Computed values

HSE06 on r²SCAN geometries predicts that an O atom (bonded to 2 In and 1 Ga; 2.96 Å from the defect) at an O vacancy holding two H (charge +2; as one H on metal and a hydroxyl; the missing O was bonded to 2 In and 1 Ga; nearest metals Ga at 1.9 Å, In at 2.2 Å, In at 2.2 Å, In at 3.4 Å and In at 3.7 Å) in amorphous InGaO_x (In/Ga = 2/1) (remark: such values missed their lab check; a learned potential made the glass) has a nuclear quadrupole coupling constant C_Q of ¹⁷O of 5.10 MHz.
HSE06 on r²SCAN geometries predicts that an O atom (bonded to 3 In and 1 Zn; 2.74 Å from the defect) at an O vacancy (charge +2; the missing O was bonded to 1 In and 3 Zn; nearest metals Zn at 2.3 Å, In at 2.3 Å, Zn at 2.6 Å, Zn at 2.7 Å and Zn at 2.7 Å) in amorphous InZnO_x (In/Zn = 1/3) (remark: such values missed their lab check; a learned potential made the glass) has a nuclear quadrupole coupling constant C_Q of ¹⁷O of 1.89 MHz.
LAK on r²SCAN geometries predicts that an O atom (bonded to 2 Ga and 1 Zn at 1.84 to 1.96 Å) in amorphous In-Ga-Zn-O (In:Ga:Zn = 1:4:1) (undefected host, quenched structure no. 7) (remark: such values missed their lab check; a learned potential made the glass; the sign means little, as η is near 1) has a nuclear quadrupole coupling constant C_Q of ¹⁷O of -3.30 MHz.
r2SCAN predicts that an O atom (bonded to 3 In and 1 Zn; 3.96 Å from the defect) at interstitial H (charge -1; as H on metal; nearest metals Zn at 1.7 Å, In at 2.0 Å, Zn at 2.5 Å, In at 3.1 Å and In at 3.3 Å) in amorphous InZnO_x (In/Zn = 2/1) (remark: such values missed their lab check; a learned potential made the glass; usually not the lowest form at this charge; includes a lasting rearrangement of the glass) has a nuclear quadrupole coupling constant C_Q of ¹⁷O of 2.36 MHz and an asymmetry parameter η of the electric field gradient tensor of 0.51.
LAK on r²SCAN geometries predicts that an O atom (bonded to 2 Ga and 1 Zn at 1.81 to 2.00 Å) (the higher in coupling of 2 such) in amorphous GaZnO_x (Ga/Zn = 5/1) (undefected host, quenched structure no. 8) (remark: such values missed their lab check; a learned potential made the glass) has a nuclear quadrupole coupling constant C_Q of ¹⁷O of 5.72 MHz.
r2SCAN predicts that an O atom (bonded to 3 In and 1 Zn; 2.85 Å from the defect) at an O vacancy holding one H (charge +1; as H on metal; the missing O was bonded to 2 In and 1 Zn; nearest metals Zn at 1.9 Å, In at 2.2 Å, In at 2.5 Å, Zn at 3.2 Å and In at 3.2 Å) in amorphous In-Zn oxide (In:Zn = 5:1) (remark: such values missed their lab check; a learned potential made the glass) has a nuclear quadrupole coupling constant C_Q of ¹⁷O of 1.47 MHz and an asymmetry parameter η of the electric field gradient tensor of 0.55.
r²SCAN with semicore states gives an O atom (bonded to 2 In and 1 Ga at 1.82 to 2.08 Å) in amorphous InGaO_x (In/Ga = 1/5) (undefected host, quenched structure no. 5) (remark: such values missed their lab check; a learned potential made the glass) a nuclear quadrupole coupling constant C_Q of ¹⁷O of 4.78 MHz.
LAK on r²SCAN geometries gives an O atom (bonded to 1 In and 2 Ga at 1.81 to 2.13 Å) in amorphous InGaO_x (In/Ga = 1/1) (undefected host, quenched structure no. 8) (remark: such values missed their lab check; a learned potential made the glass) a nuclear quadrupole coupling constant C_Q of ¹⁷O of 5.65 MHz.
r²SCAN with semicore states predicts that an O atom (bonded to 3 In and 1 Ga at 1.82 to 2.44 Å) in amorphous InGaO_x (In/Ga = 3/1) (undefected host, quenched structure no. 8) (remark: such values missed their lab check; a learned potential made the glass) has a nuclear quadrupole coupling constant C_Q of ¹⁷O of 2.96 MHz.
HSE06 on r²SCAN geometries predicts that an O atom (bonded to 3 Ga; 3.38 Å from the defect) at an O vacancy holding two H (charge 0; as two H on metals; the missing O was bonded to 3 Ga; nearest metals Ga at 1.6 Å, Ga at 2.0 Å, Ga at 2.1 Å, Ga at 3.0 Å and Ga at 3.6 Å) in amorphous Ga2O3 (remark: such values missed their lab check; a learned potential made the glass) has a nuclear quadrupole coupling constant C_Q of ¹⁷O of 5.95 MHz.
r2SCAN gives an O atom (neighbours Ga at 1.95 Å (which has 5 O), In at 2.10 Å (5 O), Zn at 2.13 Å (4 O), Zn at 2.13 Å (4 O); 3.1 Å from the defect) at an O vacancy holding one H (charge +1; as H on metal; the missing O was bonded to 3 In and 1 Zn; nearest metals In at 2.2 Å, In at 2.5 Å, Zn at 2.5 Å, In at 2.5 Å and In at 3.0 Å) in amorphous In-Ga-Zn-O (In:Ga:Zn = 1:3:6) (remark: such values missed their lab check; a learned potential made the glass) a nuclear quadrupole coupling constant C_Q of ¹⁷O of -2.15 MHz and an asymmetry parameter η of the electric field gradient tensor of 0.23.
LAK on r²SCAN geometries predicts that an O atom (bonded to 1 Ga and 3 Zn; 2.56 Å from the defect) at an O vacancy holding two H (charge 0; as two H on metals; the missing O was bonded to 2 In and 2 Zn; nearest metals Zn at 1.8 Å, In at 2.2 Å, In at 2.4 Å, Zn at 2.6 Å and Ga at 3.3 Å) in amorphous In-Ga-Zn oxide (In:Ga:Zn = 1:1:2) (remark: such values missed their lab check; a learned potential made the glass) has a nuclear quadrupole coupling constant C_Q of ¹⁷O of 2.39 MHz.
r²SCAN with semicore states gives an O atom (bonded to 3 In and 1 Ga at 1.95 to 2.32 Å) in amorphous In-Ga-Zn-O (In:Ga:Zn = 2:3:1) (undefected host, quenched structure no. 4) (remark: such values missed their lab check; a learned potential made the glass; the sign means little, as η is near 1) a nuclear quadrupole coupling constant C_Q of ¹⁷O of 3.35 MHz.
LAK on r²SCAN geometries gives an O atom (bonded to 2 Ga and 1 Zn at 1.84 to 1.93 Å) in amorphous In-Ga-Zn-O (In:Ga:Zn = 2:1:3) (undefected host, quenched structure no. 3) (remark: such values missed their lab check; a learned potential made the glass) a nuclear quadrupole coupling constant C_Q of ¹⁷O of 5.41 MHz.
r2SCAN predicts that an O atom (bonded to 2 In and 2 Zn; 2.81 Å from the defect) at an O vacancy holding one H (charge +1; as H on metal; the missing O was bonded to 2 In and 2 Zn; nearest metals Zn at 2.0 Å, In at 2.1 Å, Zn at 2.1 Å, In at 2.5 Å and Zn at 2.9 Å) in amorphous In-Zn oxide (In:Zn = 1:2) (remark: such values missed their lab check; a learned potential made the glass) has a nuclear quadrupole coupling constant C_Q of ¹⁷O of -2.48 MHz and an asymmetry parameter η of the electric field gradient tensor of 0.42.
LAK on r²SCAN geometries predicts that an O atom (bonded to 4 In; 3.77 Å from the defect) at interstitial H (charge +1; as a hydroxyl; nearest metals In at 2.4 Å, In at 2.6 Å, In at 2.7 Å, In at 2.9 Å and In at 3.0 Å) in amorphous In2O3 (remark: such values missed their lab check; a learned potential made the glass) has a nuclear quadrupole coupling constant C_Q of ¹⁷O of 1.51 MHz.
LAK on r²SCAN geometries predicts that an O atom (bonded to 2 Ga and 1 Zn at 1.84 to 1.94 Å) in amorphous GaZnO_x (Ga/Zn = 1/2) (undefected host, quenched structure no. 7) (remark: such values missed their lab check; a learned potential made the glass) has a nuclear quadrupole coupling constant C_Q of ¹⁷O of 4.58 MHz.
r2SCAN predicts that an O atom (neighbours In at 2.13 Å (which has 4 O), In at 2.21 Å (5 O), In at 2.38 Å (6 O), In at 2.40 Å (5 O); 2.5 Å from the defect) at an O vacancy (charge +2; the missing O was bonded to 4 In; nearest metals In at 2.3 Å, In at 2.5 Å, In at 2.5 Å, In at 3.1 Å and In at 3.6 Å) in amorphous In-Ga-Zn-O (In:Ga:Zn = 10:1:1) (remark: such values missed their lab check; a learned potential made the glass; the sign means little, as η is near 1) has a nuclear quadrupole coupling constant C_Q of ¹⁷O of -1.45 MHz and an asymmetry parameter η of the electric field gradient tensor of 0.91.
LAK on r²SCAN geometries predicts that an O atom (bonded to 2 Ga and 1 Zn at 1.83 to 1.90 Å) in amorphous GaZnO_x (Ga/Zn = 2/1) (undefected host, quenched structure no. 4) (remark: such values missed their lab check; a learned potential made the glass) has a nuclear quadrupole coupling constant C_Q of ¹⁷O of 4.50 MHz.
r²SCAN with semicore states predicts that an O atom (bonded to 3 In at 2.07 to 2.19 Å) in amorphous In-Ga-Zn-O (In:Ga:Zn = 5:1:3) (undefected host, quenched structure no. 6) (remark: such values missed their lab check; a learned potential made the glass) has a nuclear quadrupole coupling constant C_Q of ¹⁷O of 3.60 MHz.
LAK on r²SCAN geometries gives an O atom (bonded to 2 In and 1 Ga; 3.00 Å from the defect) at an O vacancy (charge 0; the missing O was bonded to 1 In and 2 Ga; nearest metals Ga at 1.2 Å, In at 2.2 Å, Ga at 2.6 Å, Ga at 2.8 Å and Ga at 3.5 Å) in amorphous In-Ga oxide (In:Ga = 1:2) (remark: such values missed their lab check; a learned potential made the glass) a nuclear quadrupole coupling constant C_Q of ¹⁷O of 4.06 MHz.
HSE06 on r²SCAN geometries gives an O atom (bonded to 1 In and 2 Zn; 2.72 Å from the defect) at interstitial H (charge -1; as a hydroxyl; nearest metals Zn at 2.6 Å, Zn at 2.7 Å, In at 2.7 Å, Ga at 3.0 Å and Zn at 3.2 Å) in amorphous In-Ga-Zn oxide (In:Ga:Zn = 2:1:2) (remark: such values missed their lab check; a learned potential made the glass; it may ionize in a larger cell; metals trap two of the electrons, and in HSE06 such forms are almost never as stable as charge +1; includes a lasting rearrangement of the glass) a nuclear quadrupole coupling constant C_Q of ¹⁷O of 6.08 MHz.
r2SCAN predicts that an O atom (neighbours Ga at 1.85 Å (which has 4 O), Zn at 1.95 Å (4 O), In at 2.23 Å (5 O); 2.53 Å from the defect) at interstitial H (charge -1; as H on metal; nearest metals In at 1.8 Å, Zn at 2.1 Å, Ga at 2.7 Å, Zn at 3.1 Å and Ga at 3.5 Å) in amorphous In-Ga-Zn-O (In:Ga:Zn = 3:2:1) (remark: such values missed their lab check; a learned potential made the glass; usually not the lowest form at this charge) has a nuclear quadrupole coupling constant C_Q of ¹⁷O of 5.64 MHz and an asymmetry parameter η of the electric field gradient tensor of 0.54.
HSE06 on r²SCAN geometries gives an O atom (bonded to 1 In and 2 Ga; 2.60 Å from the defect) at an O vacancy with one H 2.3 Å away (charge -1; as H on metal; the missing O was bonded to 2 In and 1 Ga; the metals nearest to the vacant site are Ga at 1.4 Å, In at 1.8 Å, In at 2.2 Å, Ga at 3.3 Å and Zn at 3.5 Å) in amorphous InGaZnO4 quenched at 3 K/ps (remark: such values missed their lab check; a learned potential made the glass; metals trap two of the electrons, and in HSE06 such forms are almost never as stable as charge +1) a nuclear quadrupole coupling constant C_Q of ¹⁷O of 4.56 MHz.
HSE06 on r²SCAN geometries gives an O atom (bonded to 2 In and 2 Ga; 3.82 Å from the defect) at interstitial H (charge -1; as a hydroxyl; nearest metals Ga at 2.6 Å, Ga at 2.7 Å, In at 2.7 Å, In at 2.8 Å and In at 3.2 Å) in amorphous In-Ga-Zn-O (In:Ga:Zn = 3:1:1) (remark: such values missed their lab check; a learned potential made the glass; metals trap two of the electrons, and in HSE06 such forms are almost never as stable as charge +1) a nuclear quadrupole coupling constant C_Q of ¹⁷O of 4.88 MHz.
HSE06 on r²SCAN geometries gives an O atom (bonded to 2 In, 1 Ga and 1 Zn; 3.38 Å from the defect) at an O vacancy with one H 2.6 Å away (charge -1; as H on metal; the missing O was bonded to 1 In, 1 Ga and 2 Zn; the metals nearest to the vacant site are Ga at 1.6 Å, In at 1.7 Å, Zn at 2.2 Å, Zn at 2.3 Å and Zn at 3.6 Å) in amorphous In-Ga-Zn oxide (In:Ga:Zn = 2:1:1) (remark: such values missed their lab check; a learned potential made the glass; metals trap two of the electrons, and in HSE06 such forms are almost never as stable as charge +1) a nuclear quadrupole coupling constant C_Q of ¹⁷O of -1.77 MHz.